DFT results

We ran PBEsol on a neutral Al-on-Te antisite in AgAlSeTe (I212121) (32-atom cell, from the pure elements) and found that its E_f is 2.93 eV.

We ran PBE on orthorhombic NbWMo (Cmcm) and found that its a-axis lattice constant is 3.205 Å, its lattice constant b is 13.61 Å, its lattice constant c is 4.555 Å, its density is 12.47 g/cm^3, its mean nearest-neighbour distance is 2.743 Å and its shortest interatomic distance is 2.722 Å.

We ran HSE06@PBE on CuPt-ordered Ga0.5Al0.5As(11-20) surface (film thickness 16.1 Å) and found that its E_vac − E_VBM is 5.48 eV.

When monoclinic Nb2Se3(010) surface (P21/m) (film thickness 5.2 Å) is calculated with PBE, the mean nearest-neighbour distance is 2.534 Å, the film thickness (nucleus to nucleus) is 4.395 Å and the shortest interatomic distance is 2.486 Å.

We ran r2SCAN on triclinic ordered Sn0.3Ge0.4Si0.3 (P1) and found that its calculated largest energy gap near the Fermi level is 0.358 eV and its calculated energy gap between occupied and unoccupied states is 0.358 eV.

When a (110) film of GaAs (about 10 Å thick) is calculated with PBE, the a-axis lattice constant is 4.079 Å, the lattice constant b is 5.768 Å, the mean nearest-neighbour distance is 2.477 Å and the thickness d from the bottommost to the topmost atom is 8.578 Å.

When monoclinic ScIn3Si4O14 (C2) is calculated with PBEsol, the alloy formation enthalpy from the C2/m parent compounds In2Si2O7 and Sc2Si2O7 is 2.228 meV per atom.

When the point defect W_Zr (site 2 of 2) in monoclinic Zr3Ta2C5 (C2/m) (1 out of 9) is calculated with PBE, the DOS near EF (about ±0.4 eV) is 0.270 states/eV per atom.